First-principles data

Compound	Theory	Remark	Result	measured
Cmcm TaB(010) on I23 Bi12GeO20(100)	r2SCAN+rVV10	this method failed a lab check: work of separation	work of separation 3.56 J/m²	-
Nb3Os on 3C-SiC(110)	r2SCAN with HSE06 band edges	this method failed its lab check	electron barrier 0.32 eV; hole barrier 1.90 eV	-
KCl(100) contacted by RuAl(100)	r2SCAN+rVV10 with HSE06 band edges	this method failed a lab check: a barrier's change between two metals on one substrate	electron barrier 1.74 eV; hole barrier 4.85 eV	-
Sr(001) on top of AlN(10−10) (wurtzite type)	r2SCAN+rVV10	-	spacing 2.33 Å	-
NiAl(110)/PtSi(101)	r2SCAN+rVV10	-	work of separation 3.13 J/m²; shortest distance across 2.36 Å; contact potential -0.18 eV	-
BaB2Se6(001) contacted by Ir3Si4(100)	r2SCAN+rVV10 with HSE06 band edges	this method failed a lab check: a barrier's change between two metals on one substrate	electron barrier 0.90 eV; hole barrier 1.69 eV	-
Re(0001) on CaZrO3(001) (orthorhombic perovskite structure)	r2SCAN+rVV10	this method failed a lab check: a work of adhesion's change between two substrates	work of separation 1.68 J/m²; work of adhesion (at most twice the metal's surface energy) 1.68 J/m²; contact angle 119 degrees	-
CoSi2 contact on Si(110), with interfacial In	r2SCAN	-	interface energy 1.24 J/m²	-
InP(110) contacted by Cs(100)	r2SCAN+rVV10 with HSE06 band edges	this method failed a lab check: a barrier's change between two metals on one substrate	electron barrier -0.01 eV; hole barrier 1.40 eV	-
crystalline Ti3WC4 on amorphous Al2O3 with 2 O/nm² between them	r2SCAN	a learned potential made the glass	work function of the parted electrode 5.275 eV; unrelaxed work of separation 2.068 J/m²	-
crystalline Nb3AlN4/HfO2 stack, with 7 interfacial O atoms per nm²	r2SCAN with HSE06 band edges	a learned potential made the glass; doubtful	hole barrier 3.323 eV	-
Zr3O(0001)/AlB2-type YSi2(10-10)	r2SCAN+rVV10	-	work of separation 3.70 J/m²; shortest distance across 2.60 Å; contact potential -0.20 eV	-
Zr3Cu4Si2 contact on Si(100)	r2SCAN	-	interface energy 0.44 J/m²	-
Cu contact on Ga2AsP(001)	r2SCAN with HSE06 band edges	this method failed a lab check: a barrier's change between two contacts on one III–V crystal; this method failed a lab check: a barrier's change between two nitrides or other such compounds on Si or Ge	electron barrier 1.09 eV; hole barrier 0.72 eV	-
Sb3Co/HfO2 stack	r2SCAN	a learned potential made the glass; this method failed a lab check: effective work function on HfO₂	effective work function 4.653 eV	-
SrBi2Ta2O9(110)/Sr2Sn(101) heterojunction	r2SCAN+rVV10 with HSE06 band edges	-	valence offset (film less substrate) -3.45 eV; conduction offset (film less substrate) -0.24 eV	-
Pnma Sb2Se3(100) on I41/amd TiO2(112)	r2SCAN+rVV10 with dielectric-dependent hybrid r2SCAN band edges	this method missed its lab check	valence offset (film less substrate) 2.98 eV; conduction offset (film less substrate) 0.44 eV	the interface of TiO2 with Sb2Se3: conduction band offset 0.74 eV (Sb2Se3's edge is the higher, film, from valence band offset and separately derived band gaps, HAXPES Kraut method)
R-3c InBO3(10-14) on Pnma Ca2Ge(001)	r2SCAN+rVV10 with HSE06 band edges	-	valence offset (film less substrate) -4.51 eV; conduction offset (film less substrate) -0.45 eV	-
VSb2 on AlN(000-1)	r2SCAN with HSE06 band edges	this method failed its lab check	electron barrier 2.93 eV; hole barrier 2.68 eV	-
Fm-3m CaO(100) on P63mc GaN(11-20)	r2SCAN+rVV10 with HSE06 band edges	this method missed its lab check	valence offset (film less substrate) -0.67 eV; conduction offset (film less substrate) 1.44 eV	the interface of GaN with CaO: valence band offset 1 eV (GaN's edge is the higher, film, XPS), conduction band offset 2.5 eV (CaO's edge is the higher, film, XPS)
Sr3Sn2O7(100) contacted by Cu(100)	r2SCAN+rVV10 with HSE06 band edges	this method failed a lab check: a barrier's change between two metals on one substrate	electron barrier 0.61 eV; hole barrier 3.52 eV	-
Li(110) on top of W-ended WC(0001) (tungsten carbide type)	r2SCAN+rVV10	-	work of separation 2.18 J/m²; work of adhesion (at most twice the metal's surface energy) 1.10 J/m²; contact angle 0 degrees; spacing 2.45 Å	-
Pnma Ca3SiO(100) on Pnma PbCl2(100)	r2SCAN+rVV10	-	work of separation 1.23 J/m²; shortest distance across 2.68 Å; interface dipole -2.32 eV	-
P63mc ZnO(10-10) on R-3c Al2O3(01-12)	r2SCAN+rVV10	-	work of separation 1.39 J/m²; shortest distance across 1.86 Å; interface dipole 0.36 eV	-
Al0.7Sr0.3O1.35/4H-SiC interface	r2SCAN with hybrid band edges	a learned potential made the glass; this method failed a lab check: barrier for electrons	electron barrier 0.855 eV	-
Si0.7B0.3O1.85/GaN interface	r2SCAN with hybrid band edges	a learned potential made the glass	hole barrier 2.833 eV	-
In2O3(110) contacted by PdCu3(110)	r2SCAN+rVV10 with HSE06 band edges	this method failed a lab check: a barrier's change between two metals on one substrate	electron barrier 0.00 eV; hole barrier 2.60 eV	-
Ir contact on 6H-SiC(0001)	r2SCAN with HSE06 band edges	this method failed its lab check	electron barrier 1.94 eV; hole barrier 0.97 eV	Ir on SiC (4H): Schottky barrier for electrons 1.35 eV (film, n-type epilayer, C-V)
Cd0.9375Mg0.0625S/In0.5625Al0.4375As on Cd0.125Mg0.875Se(110)	HSE06 with spin–orbit coupling	this method failed a lab check: barrier for electrons	electron barrier from the first layer into the second 0.355 eV	-
V3Sb on diamond(110)	r2SCAN with HSE06 band edges	this method failed its lab check	electron barrier 4.40 eV; hole barrier 0.89 eV	-
NiAl(110) on top of ZrO2-ended BaZrO3(001) (cubic perovskite type)	r2SCAN+rVV10 with HSE06 band edges	-	electron barrier 1.38 eV	-
amorphous Ta2O5 on Ga2AsSb	dielectric-dependent PBE0	a learned potential made the glass; this method failed its lab check	calculated insulator gap 5.679 eV	-